Simulation summary

When F⁻-induced Si–Ge bond scission in the SiGe model cluster SiH2F-GeH3 in water (3 added explicit waters, c(etchant) = 1 mol/L, along the associative path) is calculated with ωB97M-V/SMD//B3LYP-D4 (remark: this method missed its lab check), the electronic energy of the fourth transition state relative to the separated reactants (H transfer) is -26.0 kJ/mol and the electronic energy of the product complex relative to the separated reactants is -152.8 kJ/mol.